Computed values

Crystal; Case; Functional; Remark; ²⁷Al Fermi contact coupling A_iso [MHz]; Axial part b of the aluminum-27 hyperfine interaction (A∥ = A_iso + 2b) [MHz]
2H-AlN; complex formed by yttrium on the aluminum site and a vacancy on the nitrogen sublattice, charge +2, spin 1/2, about Cs symmetry, nucleus: Al with 4 N at 1.86 to 1.91 Å, 2.92 Å from the atom with the most spin, mean of 2 alike; DFT-HSE06; the isotropic part lacks core polarization; 8.53; 0.69
theta-Al2O3; complex formed by nitrogen on the oxygen site and a vacancy on the aluminum sublattice, charge -3, spin 1/2, on the Al site with 4 O at a mean 1.77 Å and the O site with 3 Al at a mean 1.83 Å, about Cs symmetry, nucleus: Al with 6 O at 1.80 to 2.08 Å, part of the defect, 6.52 Å from the atom with the most spin; DD-PBE0 on HSE06 geometries; the isotropic part lacks core polarization; 0.00; 0.07